Crystal	Space group	Method	E_f [eV atom⁻¹]	measured
NbTa2C3	P63/mmc	r2SCAN meta-GGA	-0.67	-
SrHPO4	P212121	HSE06 hybrid DFT	-2.48	SrHPO4 (phase not stated): formation enthalpy = -1821.7 kJ/mol (298 K)
AlHf3	I4/mmm	r2SCAN meta-GGA	-0.23	-
CsTi5O8	P1	r2SCAN meta-GGA	-2.98	-